DFT results

formula & space group & case & method & remark & result \\
\hline
4H-SiC & P63mc & P on C's site next to interstitial C, on the hexagonal site of C, net spin 1 μB at charge 0 and 0 μB at charge -1 & hybrid DFT (HSE06) & such barriers missed their lab check, and real ones can be far lower & classical e⁻ capture barrier (CCD curve crossing, q_initial = 0) 0.19 eV; ΔEb for e⁻ capture (Marcus), initial charge state 0 0.12 eV; hole capture barrier from Marcus theory (initial charge state -1) 2.30 eV \\
monoclinic hafnium dioxide & No. 14 & interstitial W atom, total magnetic moment 1 μB for q = +3 and 0 μB for q = +2 & DFT (r2SCAN) & the host also self-traps holes; such barriers missed their lab check, and real ones can be far lower & classical hole trapping barrier from configuration-coordinate potential energy curves, defect charge +2 before capture 0.75 eV; hole capture barrier from Marcus theory (initial charge state +2) 0.79 eV \\